Computed values

Crystal & Space group & Case & Theory & Average nearest-neighbor distance [angstrom] & Distance between the top and bottom atomic planes of the slab [angstrom] & Shortest interatomic distance [angstrom] \\
\hline
Sc5Bi4Se & I4/mmm & (110) surface, 11.7 Å film & r²SCAN & 2.854 & 9.416 & 2.640 \\